According to r2SCAN, an O atom (bonded to 2 In and 2 Zn; 2.79 Å from the defect) at an O vacancy holding one H (charge +1; as H on metal; the missing O was bonded to 1 In and 2 Ga; nearest metals Ga at 1.8 Å, In at 2.3 Å, Zn at 2.8 Å, Zn at 2.8 Å and Zn at 3.1 Å) in amorphous In-Ga-Zn oxide (In:Ga:Zn = 1:2:1) (remark: not checked against measurements; a learned potential made the glass; without the cell's charged background, about 0.2 eV higher per unit of positive charge; with the core hole its sign may differ) has an initial-state O 1s binding-energy shift (relative to its element's mean in the defect-free film) of -0.02 eV and an initial-state O 1s binding-energy shift (relative to the same atom without the defect) of 0.07 eV. At the r2SCAN level, an O atom (bonded to 2 Ga; to 1 In and 2 Ga without the defect; 2.03 Å from the defect) at an O vacancy (charge +2; the missing O was bonded to 1 In and 2 Ga; nearest metals Ga at 2.1 Å, Ga at 2.3 Å, In at 2.4 Å, Ga at 3.1 Å and Ga at 3.2 Å) in amorphous indium gallium oxide with an atomic In:Ga ratio of 1:5 (remark: not checked against measurements; a learned potential made the glass; includes a lasting rearrangement of the glass; without the cell's charged background, about 0.2 eV higher per unit of positive charge; with the core hole its sign may differ) shows an initial-state O 1s binding-energy shift (relative to its element's mean in the defect-free film) of -1.01 eV and an initial-state O 1s binding-energy shift (relative to the same atom without the defect) of -0.63 eV.